{"formula": "K4H2ClBr", "sg": "P2/m", "case": "biaxial ε_∥ = -3%, (001) plane", "xc": "hybrid DFT (HSE06)", "volume [Å³/atom]": 27.9}